- Hf(OH)₃Cl + H₂O → Hf(OH)₄ + HCl protolysis transition state in the gas phase, on the singlet potential energy surface: ωB97X-D3(BJ) d(H–Cl) of the forming bond 1.39 angstrom, MBO of the forming H–Cl bond 0.73